Calculated properties

Crystal & Symmetry & Case & experimental value & Theory & Remark & Result \\
\hline
aluminum arsenide (AlAs) & - & under biaxial strain of +2% in the (111) plane, other dimensions fixed & unstrained AlAs (F-43m): refractive index 3.1 (approximate); unstrained AlAs (zincblende, F-43m): electronic permittivity 8.16 & PBEsol+D4 & - & lowest optical phonon at the zone centre (negative if imaginary) 342.1 cm⁻¹; mean electronic relative permittivity 9.675; long-wavelength refractive index (mean over directions) 3.110; birefringence (extraordinary less ordinary index) -0.028 \\
Ca2CdSeO6 & R-3 & - & - & HSE & - & bulk modulus 132 GPa \\
InAlPAs & Cm & - & - & GW (G₀W₀@r2SCAN) & - & computed band gap 2.0 eV \\
SrCa5P3At3 & Cm & external pressure of 1.5 GPa & - & HSE & - & computed band gap 2.4 eV \\
MoW2N6 & C222 & - & - & GGA-PBEsol & - & volume 21 Å³/atom \\
CsRbTe & P4/nmm & - & - & PBEsol+D3(BJ)-ATM & - & lowest optical phonon at the zone centre (negative if imaginary) 40.03 cm⁻¹; mean electronic relative permittivity 3.673; long-wavelength refractive index (mean over directions) 1.916; birefringence (extraordinary less ordinary index) 0.004 \\
AuAlO2 & Pna2_1 & - & - & MACE-MPA-0 (machine-learned potential) & - & bulk modulus 103 GPa \\
Lu4N2O3 & C2/m & - & - & r²SCAN & - & volume 14 Å³/atom \\
SnMoTe4 & P-6m2 & - & - & LDA & - & volume 26 Å³/atom \\
Pt6Ag2B & Fm-3m & - & - & optB86b-vdW & - & formation energy -0.1 eV/atom \\
Ge3Si & R-3m & - & - & r²SCAN & - & volume 22 Å³/atom \\
WRu2Ir & Cmcm & - & - & HSE & - & computed band gap 0.0 eV \\
KRb3Zn2Se4 & Cm & - & - & MACE-MPA-0+D3(BJ) (machine-learned potential) & - & transverse speed of sound in a polycrystal 1.358 km/s; elastic Debye temperature 145.4 K \\
Ba3SrAg4Se6 & Cm & under biaxial strain of -0.5% in the (100) plane & - & PET-OMat-S (machine-learned potential) & - & lowest optical phonon at the zone centre (negative if imaginary) 35.00 cm⁻¹ \\
MoTiSe2Te2 & P2/m & at the lattice parameters of HfTiSe2Te2 & - & MS0 & - & net magnetic moment 0.4 μB/atom \\
scheelite-type scandium vanadate & - & under biaxial strain of -1.5% in the (001) plane & - & SevenNet-0+D3(BJ) (machine-learned potential) & - & energy relative to the unstrained cell 4.779 meV/atom; mean in-plane stress, positive in tension -4.877 GPa \\
Hf2TaC3 & I4/mmm & - & - & PET-OMAD-S (machine-learned potential) & - & elastic constant C44 137.5 GPa; Poisson's ratio (Hill average) 0.224; longitudinal speed of sound in a polycrystal 5.986 km/s; transverse speed of sound in a polycrystal 3.569 km/s; elastic Debye temperature 517.6 K \\
SrBi2O6 & P-31m & +4.5% biaxial strain in the (10-10) plane & - & GGA-PBEsol & - & energy relative to the unstrained cell 22.30 meV/atom; mean in-plane stress, positive in tension 4.758 GPa \\
Ba2Ir2CoRhB4 & C222 & - & - & GGA-PBEsol & doubtful: it relaxed to a cell whose proportions differ from the given one's by over 8% & longitudinal speed of sound in a polycrystal 4.642 km/s; transverse speed of sound in a polycrystal 2.646 km/s; elastic Debye temperature 343.5 K \\
Hf3NbRh2 & P4/mmm & - & - & r²SCAN & - & formation energy -0.6 eV/atom \\
LuInGa2N4 & I-4 & - & - & PET-MAD-S 1.6 (machine-learned potential) & - & lowest optical phonon at the zone centre (negative if imaginary) 136.5 cm⁻¹ \\
Si5Ge3Sn2 & R3m & external pressure of 2 GPa & - & GGA-PBEsol & without LO-TO splitting & highest zone-center phonon frequency 479 cm-1 \\
Ca2MgSe3 & Immm & - & - & HSE & - & computed band gap 3.3 eV \\
W4CuAgAl6 & C2/m & - & - & MACE-MPA-0 (machine-learned potential) & - & lowest optical phonon at the zone centre (negative if imaginary) 51.31 cm⁻¹ \\
Sn2TiS3Se3 & P3m1 & external pressure of 2 GPa & - & PBEsol+DMFT & - & largest lasting moment of a d shell in the paramagnet 0.039 μB; largest instantaneous moment of a d shell 1.438 μB \\
TaGaOCl4 & C2 & - & - & vdW-DF2 & - & hole mass (harmonic mean over directions) 0.878 m_e \\
Y2Ni8SnGe & Immm & - & - & PET-OMat-S (machine-learned potential) & - & shear modulus (Hill average) 60.77 GPa; Young's modulus (Hill average) 159.0 GPa; highest zone-centre vibration of the computed cell 312.2 cm⁻¹; energy of mixing from YNi4Sn and YNi4Ge in the Cmmm structure 4.828 meV/atom; Poisson's ratio (Hill average) 0.308; longitudinal speed of sound in a polycrystal 5.259 km/s \\
BeSiBiSb & Cc & - & - & HISS+SOC & - & computed band gap 0.6 eV \\
rubidium cadmium chloride (RbCdCl3) & P6_3/mmc & under biaxial strain of -1.5% in the (10-10) plane & - & PET-OMat-S (machine-learned potential) & - & energy relative to the unstrained cell 1.291 meV/atom; mean in-plane stress, positive in tension -0.461 GPa \\
SnGeSe4 & Cmmm & - & - & GGA-PBEsol & - & volume 25 Å³/atom \\
Mn2Ge & P63/mmc & - & - & PBEsol+DMFT & - & largest lasting moment of a d shell in the paramagnet 3.249 μB; largest instantaneous moment of a d shell 3.468 μB \\
barium aluminum niobate (Ba2AlNbO6) & Fm-3m & - & - & HISS+SOC & - & computed band gap 5.2 eV \\